r²SCAN+rVV10 run on a-SiO2 with a surface OH coverage of 4.1 per nm², reaction O-H* + HfCp2Cl2 → O-Hf(C5H5)Cl2* + CpH (HfCp2Cl2 = dichlorobis(cyclopentadienyl)hafnium) at a full inhibitor layer of acetic acid (bound by AcOH + OH* → C2H3O2* + H2O; 3.4 per nm²), less one molecule per cell,, in-plane cell area 1.45 nm² (remark: one patch of a glass that a learned potential made; the slab has a lower form) finished: QTAIM charge of the reacting O atom at the transition state = -1.49 e, QTAIM charge of the reacting H atom at the transition state = 0.45 e, QTAIM charge of the reacting Hf atom at the transition state = 2.37 e, QTAIM charge of the reacting C atom at the transition state = -0.19 e
HISS run on β-Si3N4 (P6_3/m), Ag incorporated on the Si sublattice (AgSi), total magnetization (μB): 2 for q = -1, 1 for q = -2 (remark: such values missed their lab check) finished: lattice relaxation energy in charge state -1, starting from the relaxed structure of charge state -2 = 0.62 eV, Huang–Rhys factor in charge state -1, starting from the geometry of charge state -2 = 12, ħω_eff, charge state q = -1, along the -1/-2 configuration coordinate = 41 meV, lattice relaxation energy in charge state -2, starting from the relaxed structure of charge state -1 = 0.66 eV, Huang–Rhys factor in charge state -2, starting from the geometry of charge state -1 = 12, ħω_eff, charge state q = -2, along the -1/-2 configuration coordinate = 43 meV